Within r2SCAN+U, the (010) surface plane of Fe3Li4Ni3O16Sn2 in Cm (remark: with the NH3 split) is found to have a ΔE_ads(NH3) at a metal/metalloid cation site of -2.39 eV.